Crystal	Space group	Functional	Bulk modulus [GPa]
ScHfIr₆	P4/mmm	r2SCAN meta-GGA	281
Ti₄Nb₃Sn	Im3̄m	DFT (PBE)	133